Computed values

1. HfWC in P31m: r2SCAN+SOC E_form -0.5 eV/atom
2. CdHgSTe in R3m: TM (remark: doubtful: it includes the strain energy of another functional's geometry) E_form -0.3 eV/atom
3. tantalum monosulfide in P-6m2: LDA E_form -1.0 eV/atom
4. MgHgZnSSe2 in Cc: HSE06 E_form -0.9 eV/atom
5. Ti3Mo3AgAl in R3: HSE06 E_form 0.0 eV/atom
6. Hg4SSeTe2 in Amm2: PET-OMAD-S (machine-learned potential) E_form -0.1 eV/atom
7. Ga3AlN3Sb in Amm2: MACE-MPA-0 (machine-learned potential) E_form -0.2 eV/atom
8. LuCuNO in P4/mmm: LDA (remark: doubtful: it includes the strain energy of another functional's geometry) E_form -1.5 eV/atom
9. Y6InBiC2 in Fm-3m: r2SCAN E_form -0.8 eV/atom
10. Lu10PN in P2/m: r2SCAN E_form -0.5 eV/atom
11. BaTi2P2 in I4/mmm: PBEsol E_form -1.1 eV/atom
12. Ba3Zn2 in P-3m1: WC E_form 0.2 eV/atom
13. RhAsS in P2_13: PBEsol E_form -0.7 eV/atom
14. Ti2HfMo2 in R-3m: HSE06 (remark: doubtful: it includes the strain energy of another functional's geometry) E_form -0.1 eV/atom
15. Ti3Cu3SiGe2 in P-62m: PBEsol E_form -0.5 eV/atom
16. YCuGa5 in P4/mmm: PET-OMat-S (machine-learned potential) E_form -0.3 eV/atom